HSE run on cristobalite-like germanium diselenide in I4̄2d, interstitial K atom (Kᵢ), each chemical potential set to the energy per atom of the pure element (remark: a lower state may be missing; not checked against measurements) finished: midgap formation energy = -0.64 eV, favoured charge state with the Fermi energy at the middle of the band gap = 1 e, formation energy (charge +1, Fermi level at VBM) = -1.86 eV
GGA-PBEsol run on N diffusion along the coincidence interface of Mo(110) with TiN(001), matched at 12:10 surface cells, rotated by 26.2°, TiN strained by -1.9% and -4.1% (remark: the same calculation in r2SCAN missed its lab check; an idealized interface) finished: diffusion barrier of interstitial N along [1̄11] = 1.67 eV, diffusion barrier of interstitial N along [11̄2] = 1.68 eV
GGA-PBEsol run on ruthenium aluminide in Pm3̄m, atomic C adsorbate on the (110)-oriented surface, C adsorbed in the middle of the terrace on unreconstructed vicinal (5 4 1̄), binding to 1 terrace Ru, 10.9 Å wide terraces, one C every 10.3 Å along the [11̄1] step direction finished: vertical distance above the unrelaxed terrace plane = 1.88 angstrom, closest C-Ru contact = 1.69 angstrom
r²SCAN+rVV10 run on otherwise clean Si(001)-2×1 under −1.5% in-plane strain, reaction SiH3* → SiH2* + H* (decomposition of an adsorbed fragment; the group's H moves to a surface Si atom that is three or more bonds from its site, and its Si atom bonds to a surface Si atom that is two bonds from its site) at the two atoms of one dimer (Si-SiH3 and Si-H), 2.29 nm² surface cell (remark: a bare dimer is flat rather than buckled in some state) finished: bond distance of the new H-Si bond in the product state = 1.49 angstrom, Si-Si bond length of the newly formed bond in the product = 2.40 angstrom
r²SCAN run on amorphous In-Zn-O with In:Zn = 5:1, In atom (with a share of the trapped electrons; neighbours O at 2.06, 2.11, 2.20 and 2.21 Å; nearest metal Zn at 3.06 Å; 2.06 Å from the defect) at an O vacancy (charge 0; the missing O was bonded to 3 In and 1 Zn; nearest metals In at 2.1 Å, Zn at 2.1 Å, In at 2.1 Å, In at 2.4 Å and In at 3.8 Å) (remark: not checked against measurements; a learned potential made the glass; it may ionize in a larger cell; with the core hole its sign may differ) finished: ΔEB(In 1s, initial state) with respect to the pristine-film In average = 0.41 eV, initial-state chemical shift of the In 1s XPS binding energy from the same atom's defect-free value = 0.49 eV
rev-vdW-DF2 run on clean h-La₂O₃(0001) surface, ordered monolayer of the thiol C18H38S (R-SH → RS* + H*, R = octadecyl, H* on a surface anion), surface density 2.99 molecules per nm², 2 in each cell (remark: this kind of calculation missed its lab check; such tilts were far too large; includes a rearrangement of the surface) finished: mean θ_tilt (tail axis to surface normal) = 59 °
HSE run on bixbyite indium(III) oxide, Mg–F defect pair (Mg_In–Fᵢ), charge -1, spin 1/2, on the In site with 6 O at a mean 2.18 Å, about C1 symmetry, nucleus: In with 6 O at 2.13 to 2.26 Å, 2.26 Å from the atom with the most spin (remark: a lower, rearranged state exists; the isotropic part lacks core polarization) finished: A(¹¹⁵In) principal value (smallest in magnitude) = -69.3 MHz, indium-115 hyperfine tensor eigenvalue with the second-largest absolute value = -70.2 MHz, principal ¹¹⁵In hyperfine coupling constant of largest magnitude = -77.0 MHz
RPBE//rev-vdW-DF2 run on Ni(tmeda)(CH3)Cl adsorbed on Al-terminated Ni2Al3(10-11), tmeda: tetramethylethylenediamine (remark: the same calculation in rev-vdW-DF2 missed its lab check; a bond is so stretched that an adsorbate may be little more than its pieces) finished: ΔE_form, energy zero set by solid Ni and CH₄, NH₃, HCl and H₂ gases = 5.85 eV
r²SCAN on HSE06 geometries run on hafnon (hafnium orthosilicate), Ti–vacancy defect pair (Ti_Hf–V_O), charge -1, spin 1/2, about Cs symmetry, nucleus: Hf with 7 O at 2.09 to 2.27 Å, 3.63 Å from the atom with the most spin finished: atomic spin population (Voronoi partitioning) = -0.001 electrons
r²SCAN ΔSCF on r²SCAN+rVV10 geometries run on NH₂/NH-terminated β-Si₃N₄(0001) with 6.0 NH₂ nm⁻² and 6.0 NH nm⁻², N atom (in a molecule with no bond to the surface; bonded to 2 C and Hf; one of 4 alike) of intact adsorbed Hf(NEt2)4, 0.67 nm⁻² coverage (remark: its lab check passed, but had no case like this) finished: binding energy Eb of the nitrogen 1s level with respect to the vacuum level of the surface without adsorbates (calibrated to one measured line) = 401.86 eV, EB(N 1s) − EB(substrate N 1s) = 1.44 eV, N 1s core-level shift excluding final-state screening, relative to the same line of the substrate = 1.27 eV, core-hole screening contribution to the N 1s BE shift relative to the substrate signal = 0.17 eV
HSE run on B1 magnesia, Ga–N defect pair (Ga_Mg–N_O), minimum-energy configuration at every charge state (remark: not checked against measurements) finished: defect relaxation volume in charge state +1 at EF = E_VBM = 2.2 Å3, relaxation volume for q = +1, EF at the CBM = 12.5 Å3
rev-vdW-DF2 run on SiH₄* on hfac-precovered Ir(111) (1.9 hfac/nm²), 1.61 nm² cell, hfac: hexafluoroacetylacetonate (remark: it may split as it lands) finished: net Bader charge of the adsorbate = 0.03 e, ΔΦ_ads = 0.02 eV, largest harmonic frequency of the adsorbed species = 2184 cm⁻¹